crystal; system; method; remark; result
hydroxylated m-HfO2(-111) (2.3 terminal OH and 2.3 μ-OH per nm²); band of the bend of OH bonded to Hf (one mode per cell) at the reacting site before the step OH* + EtSH → SEt* + H2O, computational cell 1.3 nm² in area; r2SCAN+rVV10; not checked against measurements; infrared band strength per cell for out-of-plane polarisation 26 km/mol
hydroxylated α-Al2O3(0001) with a bridging OH density of 15.3 nm⁻²; "band of the O-H stretch of OH bonded to two Al (the lower in wavenumber of 2 such; one mode per cell) at the reacting site before the step O-H* + SiH3(NSi2H6) → O-SiH3* + disilazane, computational cell 1.4 nm² in area"; GGA-PBEsol; "not checked against measurements; rough, from few k-points"; in-plane IR intensity per cell (x + y) 27 km/mol
otherwise H-terminated Ge(110); band of the symmetric P-H stretch of PH2 bonded to Ge (one mode per cell) at the reacting site after the step PH3(g) → PH2* + H* (at two bonded surface atoms (bare Ge and bare Ge)), computational cell 1.4 nm² in area; rev-vdW-DF2; "not checked against measurements; the product may have lower forms"; infrared band strength per cell for out-of-plane polarisation 0.0 km/mol
β-Si3N4(0001) (NH2: 6.0 nm⁻², NH: 6.0 nm⁻²); band of the N-H stretch of weakly hydrogen-bonded NH bonded to two Si (3 modes per cell) at the reacting site before the step N-H* + Hf(OMe)4 → N-Hf(OMe)3* + MeOH, computational cell 1.5 nm² in area; GGA-PBEsol; "not checked against measurements; rough, from few k-points"; in-plane IR intensity per cell (x + y) 1300 km/mol
adsorbate-free Si(001)-(2x1); band of the symmetric Ge-H stretch of GeH2 bonded to Ge (one mode per cell) at the reacting site after the step Ge2H6(g) → Ge2H5* + H* (at neighbouring atoms of two dimers in one row (bare Si and bare Si)), computational cell 2.4 nm² in area; GGA-PBEsol; "not checked against measurements; the product may have lower forms; rough, from few k-points"; in-plane IR intensity per cell (x + y) 56 km/mol
AlN(10-10), with one NH2 on each top Al and one H on each top N; "band of the twist of NH2 bonded to Al and Hf (mixed with the bend of NH bonded to three Al; wag of NH2 bonded to Al and Hf; one mode per cell) at the reacting site after the step N-H* + HfCl4 → N-HfCl3* + HCl, 0.9 nm² cell"; GGA-PBEsol; "not checked against measurements; the product may have lower forms; rough, from few k-points"; in-plane IR intensity per cell (x + y) 36 km/mol
(101) surface of α-cristobalite SiO2 with 4.9 Q³ silanols/nm²; "band of the bend of CH bonded to two C and Ru (mixed with the Si-O stretch of OH bonded to Ru and Si; the 5th highest in wavenumber of 5 such; 7 modes per cell) at the reacting site after the step O-H* + RuCp2 → O-Ru(C5H5)* + CpH, computational cell 1.6 nm² in area"; r2SCAN+rVV10; "not checked against measurements; the product may have lower forms"; infrared band strength per cell for out-of-plane polarisation 96 km/mol